Simulation summary

At the r2SCAN+U level, Sr6BiFe(BO3)6 (R-3) shows a Bader partial charge averaged over Sr sites of 1.66 e, a Bader partial charge averaged over Bi sites of 2.03 e, a Bader partial charge averaged over Fe sites of 1.98 e, a Bader partial charge averaged over B sites of 2.39 e and a Bader partial charge averaged over O sites of -1.57 e. According to r2SCAN meta-GGA, CaCr2As2 (I4/mmm) has an average interband ε₂ between 800 and 2500 nm of 16. According to r2SCAN+rVV10, K2BaCeSe4 (P2/m) has an electron DOS mass m_de of 21 m0, a N_C (300 K) of 2.5e+21 cm^-3, an energy difference between the first and second conduction bands of 0.00 eV, a hole eff. mass of 1.2 m0, a density-of-states mass m_d* for holes of 1.3 m0 and a N_V (300 K) of 3.5e+19 cm^-3. According to r2SCAN meta-GGA, Hf2Al3 (Fdd2) has a R(450 nm) of 48 %, a R(550 nm) of 51 %, a R(633 nm) of 53 % and a R(650 nm) of 53 %. At the r2SCAN+U level, Sr6MgW4O18 (P1) shows a ΔE_f of -2.77 eV per atom. According to r2SCAN meta-GGA, CaIrInSn (Cmc21) has a magnitude of e²qQ/h at the In site of 208 MHz, an In NQR frequency ν_NQR (highest line) of 34.7 MHz, a tin electric field gradient (V_zz) of 14.6 ×10²¹ V/m² and a η_Q(Sn) of 0.09. According to r2SCAN meta-GGA, Pd3PtAs2 (Cmc2_1) has a DOS at E_F of 0.31 per eV per atom. According to r2SCAN meta-GGA, VRu2Ir (Ama2) has an elastic constant C11 of 572 GPa, an elastic constant C12 of 195 GPa, an elastic constant C13 of 182 GPa, an elastic constant C22 of 521 GPa, an elastic constant C23 of 189 GPa and an elastic constant C33 of 540 GPa. At the r2SCAN meta-GGA level, Nb5Ir4Au (P4/mmm) shows a σ_abs/V for a small spherical nanoparticle in water at λ = 400–700 nm of 9.7 μm²/μm³ and a σ_abs/V for a small spherical nanoparticle in water at λ = 700–1350 nm of 5.7 μm²/μm³. According to r2SCAN+rVV10, La3Ag3Bi4 (I-43d) has a Bader partial charge averaged over La sites of 1.54 e, a Bader partial charge averaged over Ag sites of -0.58 e and a Bader partial charge averaged over Bi sites of -0.72 e. According to r2SCAN meta-GGA, HfTa5Mn6 (Cmmm) has a calculated band gap of 0.00 eV. According to r2SCAN meta-GGA, A-type promethia has an in-plane (ab) electron effective mass of 0.74 m0 and an electron effective mass along the c axis of 0.98 m0. At the r2SCAN meta-GGA level, Cd6RhO8 (Fm-3m) shows a minimum rhodium–oxygen bond distance d_min of 2.02 angstrom and a minimum cadmium–oxygen bond distance d_min of 2.33 angstrom. At the r2SCAN meta-GGA level, CaPt4Zn4 (P4_2/nmc) shows a DOS at E_F of 0.35 per eV per atom. According to r2SCAN meta-GGA, Mg12In6Ga (R-3) has a ⟨V_Bader⟩(Mg) of 10.8 Å3, a ⟨V_Bader⟩(In) of 44.9 Å3 and a ⟨V_Bader⟩(Ga) of 36.7 Å3. At the r2SCAN+rVV10 level, FrTl3Br4 (Cmmm) shows an effective mass of electrons of 0.43 m0. According to r2SCAN+rVV10 shifted to the HSE06 gap, KTl2Sn2Br7 (Imm2) has a calculated blueshift of the absorption onset from the bandgap of 0.01 eV, a direct optical absorption onset E_onset at 10 μm⁻¹ of 2.46 eV, an α at 589 nm (direct transitions only) of 0.00 per μm and an ideal solar cell efficiency for a 0.5 μm thick absorber with direct absorption only of 17.1 %. At the r2SCAN shifted to the HSE06 gap level, NbVRu2Sb2 (Pm) shows a long-wavelength refractive index of 4.41, an ion-clamped dielectric constant of 19.5, a refractive index n (λ = 589 nm) of 7.32, an optical birefringence (λ → ∞) of 0.017, a birefringence value (Δn) at λ = 589 nm of 0.239 and a direct optical absorption onset E_onset at 1 μm⁻¹ of 1.74 eV. According to r2SCAN meta-GGA, La4Ni3Ge (Pmm2) has a R(450 nm) of 52 %, a R(550 nm) of 53 %, a R(633 nm) of 54 % and a R(650 nm) of 53 %. At the r2SCAN+rVV10 level, Sb3O4F (Cc) shows a minimum antimony–oxygen bond distance d_min of 1.96 angstrom and a minimum antimony–fluorine bond distance d_min of 2.05 angstrom. At the r2SCAN+rVV10 shifted to the HSE06 gap level, RbGaBr3 (P2_1/c) shows a refractive index for 589 nm light polarised at an angle of 22° to the a-axis of 1.84, a b-axis refractive index at 589 nm of 1.84 and a refractive index n for 589 nm light polarised at 11° to the c axis of 1.85. According to r2SCAN meta-GGA, Zn4O(AsO4)2 (P21/c) has a n(O 2p) per atom summed over filled states of 5.1 and an occupied O 2p band centre relative to the VBM of -3.04 eV. According to r2SCAN meta-GGA, β-tripotassium hexafluoroaluminate has a Bader partial charge averaged over K sites of 0.90 e, a Bader partial charge averaged over Al sites of 2.63 e and a Bader partial charge averaged over F sites of -0.89 e. At the r2SCAN meta-GGA level, Nb2O2(Se2O5)(SeO3)2 (Pc) shows an energy separation between the two highest valence bands of 0.13 eV.